Hg₂CdTeSe₂ (space group Cmc2₁) was studied in HSE06 with spin-orbit coupling, where its overall single-axis fraction of the VBM spin texture (HSE06) equals 55 %, its conduction-band-edge spin splitting calculated with HSE06 equals 9 meV, its coefficient of the k-linear term in the conduction-band-edge spin splitting calculated with HSE06 equals 1.14 eV Å, its Rashba-like share of the spin pattern at the bottom of the conduction band (HSE06 hybrid functional) equals 100 %, its single-axis share of the spin texture at the conduction band minimum in HSE06 equals 57 % and its overall uniaxial spin fraction at the conduction band minimum in HSE06 equals 57 %.
Within r2SCAN, YMnAl (0 1 3) (space group Imma) is found to have a work function Φ of 3.68 eV.
Dy₃Pd₃Pb₃H (space group P-62c) (spin polarisation off) was studied in r2SCAN, where its D_calc equals 11.64 g/cm^3 and its DOS(EF) equals 0.271 per eV per atom.
Within r2SCAN, Fe₆Ga₂Al (space group C2/m) is found to have a total magnetic moment per atom of 1.68 μB per atom.
Within r2SCAN, Ag₂MgSiTe₄ (1 0 2) (space group I-42m) is found to have an E_surf of 0.32 J/m^2.
Within r2SCAN, Au₂Sn₃ (space group P6₃/mmc) is found to have a shear modulus G of 16 GPa and a Young's modulus E of 46 GPa.
The (011) surface of Ba2VO4 (space group P21/c) (on: cation) was studied in r2SCAN+U (remark: with the H2O split), where its adsorption energy E_ads of H₂O on a surface metal or metalloid cation equals -1.40 eV and its E_ads(CO) − E_ads(H₂O) on a metal or metalloid ion equals 0.22 eV.
Within r2SCAN, Y₃ScO₆ (1 1 1) (space group Ia-3) is found to have an E_surf of 1.05 J/m^2.
Within r2SCAN+rVV10, Hf3Cu2 (space group P42/mnm) (no spin) is found to have a D_calc of 12.53 g/cm^3, a cohesive energy per atom of 5.75 eV per atom and a DOS(EF) of 1.475 per eV per atom.
Within r2SCAN+rVV10, BaRh2Zn3 (space group P6/mmm) is found to have a shear modulus G of 37 GPa and a Young's modulus E of 99 GPa.
The (111) surface of Ti2WIn (space group Fm-3m) was studied in r2SCAN, where its E_surf equals 2.22 J/m^2.
Within r2SCAN, post-spinel CdRh₂O₄ (1 0 1) (remark: may be polar) is found to have an E_surf of 1.81 J/m^2.